(Si, Ce) co-doped monoclinic Hf$_{0.5}$Zr$_{0.5}$O$_2$ (P21/c) with 3.12% Si and 3.12% Ce on the cation sites, unstressed, disorder represented by a single Hf$_{15}$Zr$_{15}$SiCeO$_{64}$ quasirandom cell
functional: r2SCAN meta-GGA
remark: not checked against measurements
ε$_∞$ (mean): 4.70

vacancy-compensated Y-doped Pca2₁ HfO$_2$ (Y on 12.5% of cation sites, vacancies on 3.12% of O sites) with the dopants filling adjacent cation planes normal to b in turn, unstrained Hf$_{28}$Y$_4$O$_{62}$ supercell
functional: DFT (PBEsol)
remark: not checked against measurements
ε$_∞$ (mean): 4.99

cation-codoped polar orthorhombic ZrO$_2$ containing Sc (12.5% of cation sites) and Mo (6.25% of cation sites), unstressed, disorder represented by a single Zr$_{26}$Sc$_4$Mo$_2$O$_{64}$ quasirandom cell
functional: DFT (PBEsol)
remark: not checked against measurements
ε$_∞$ (mean): 5.70

(Sc, P) co-doped monoclinic HfO$_2$ (P21/c) with 3.12% Sc and 3.12% P on the cation sites, unstressed, disorder represented by a single Hf$_{30}$ScPO$_{64}$ quasirandom cell
functional: DFT (PBEsol)
remark: not checked against measurements
ε$_∞$ (mean): 4.84

tetragonal (P42/nmc) Hf0.75Zr0.25O2 with Si on 6.25% of the cation sites, stress-free, one quasi-random Hf23Zr7Si2O64 cell
functional: DFT (PBEsol)
remark: not checked against measurements; the tetragonal cell is distorted, and is tetragonal only on average; the cell is held, and may deform if free
ε$_∞$ (mean): 5.14

(Al, Mo) co-doped monoclinic Hf$_{0.5}$Zr$_{0.5}$O$_2$ (P21/c) with 12.5% Al and 6.25% Mo on the cation sites, unstressed, disorder represented by a single Hf$_{13}$Zr$_{13}$Al$_4$Mo$_2$O$_{64}$ quasirandom cell
functional: DFT-LDA
remark: not checked against measurements
ε$_∞$ (mean): 5.23

Mg-doped monoclinic Hf$_{0.75}$Zr$_{0.25}$O$_2$ (P21/c) with Mg on 3.12% of cation sites and charge-compensating vacancies on 1.56% of O sites, unstressed, disorder represented by a single Hf$_{23}$Zr$_8$MgO$_{63}$ quasirandom cell
functional: DFT (PBEsol)
remark: not checked against measurements
ε$_∞$ (mean): 4.96

t-phase Hf$_{0.5}$Zr$_{0.5}$O$_2$ (P42/nmc) with 18.8% Pr (cation-site basis) and 4.69% compensating O vacancies (O-site basis), unstressed, disorder represented by a single Hf$_{13}$Zr$_{13}$Pr$_6$O$_{61}$ quasirandom cell
functional: HSE06 hybrid DFT
remark: not checked against measurements; the tetragonal cell is distorted, and is tetragonal only on average; the cell is held, and may deform if free; nearer to cubic than to tetragonal
ε$_∞$ (mean): 4.45

polar orthorhombic (Pca21) HfO2 with Y on 6.25% of the cation sites and V on 6.25% of the cation sites, stress-free, one quasi-random Hf28Y2V2O64 cell
functional: DFT (PBEsol)
remark: not checked against measurements
ε$_∞$ (mean): 5.37

cation–anion codoped Pca2₁ HfO$_2$ (Y on 6.25% of cation sites, H on 3.12% of anion sites), unstressed, disorder represented by a single Hf$_{30}$Y$_2$O$_{62}$H$_2$ quasirandom cell
functional: DFT-LDA
remark: not checked against measurements
ε$_∞$ (mean): 5.13

polar orthorhombic (Pca21) HfO2 with La on 6.25% of the cation sites and W on 3.12% of the cation sites, stress-free, one quasi-random Hf29La2WO64 cell
functional: DFT (PBEsol)
remark: not checked against measurements
ε$_∞$ (mean): 5.22

orthorhombic Pca2_1 HfO$_2$ with La and Y on 3.12% and 3.12% of the cation sites and compensating V_O on 1.56% of the O sites, unstressed, disorder represented by a single Hf$_{30}$LaYO$_{63}$ quasirandom cell
functional: DFT-LDA
remark: not checked against measurements
ε$_∞$ (mean): 5.12